| Crystal | Symmetry | Case | Method | Remark | Net spin on the atom (in its Voronoi cell) [electrons] |
|---|---|---|---|---|---|
| diamond cubic Si | Fd-3m | Cd on Si's site, charge 0, spin 1, about C3v symmetry, nucleus: Si with 4 Si at 2.33 to 2.36 Å, 4.71 Å from the atom with the most spin, mean of 3 alike | r²SCAN on HSE06 geometries | the ground state is unsure | 0.015 |